CsBrF6 (cesium hexafluorobromate) in R-3m, (11-20) surface, 11.5 Å thick | GGA-PBEsol | surface energy 0.08 J/m2
NaHgPS4 (100) surface in I-4, 12.7 Å thick | PET-OMat-S (machine-learned potential) (remark: doubtful: the cells may differ in a second way, such as a distortion that only some of them made, so their differences needn't come from the stated change) | surface energy 0.08 J/m2
FePd3Cu intermetallic in Cmcm, (010) surface, 8.9 Å thick | EAM (force field) | surface energy 1.69 J/m2
La2PtAl in R3m, (11-20) surface, 9.1 Å film | r2SCAN+rVV10 | surface energy 1.26 J/m2
Ir2Rh in P-3m1, (0001) surface, 19.8 Å film | HSE (remark: doubtful: it includes the strain energy of another functional's geometry) | surface energy 2.67 J/m2
Sc4ZrPd5 intermetallic in P4/mmm, (101) surface, 9.5 Å thick | PET-MAD-S 1.6 (machine-learned potential) | surface energy 1.77 J/m2
AgZn2Ga intermetallic in P4/mmm, (110) surface, 9.6 Å thick | mBEEF (remark: doubtful: it includes the strain energy of another functional's geometry) | surface energy 0.36 J/m2
Ti3Co2Al3 intermetallic in P-62m, (10-10) surface, 17.4 Å thick | PET-OMat-S (machine-learned potential) | surface energy 2.18 J/m2
Sc2S3 in Fddd, (010) surface, 10.3 Å film | GGA-PBEsol | surface energy 0.56 J/m2
hafnium titanium phosphide HfTi3P2 in I4mm, (100) surface, 7.2 Å thick | SCAN+rVV10 (remark: doubtful: it includes the strain energy of another functional's geometry) | surface energy 2.28 J/m2
lanthanum zinc silicide LaZn3Si in I4mm, (100) surface, 8.3 Å thick | GGA-PBEsol | surface energy 1.34 J/m2
Ru2Pt3 intermetallic in R-3m, (10-11) surface, 7.0 Å thick | HSEsol (remark: doubtful: it includes the strain energy of another functional's geometry) | surface energy 2.70 J/m2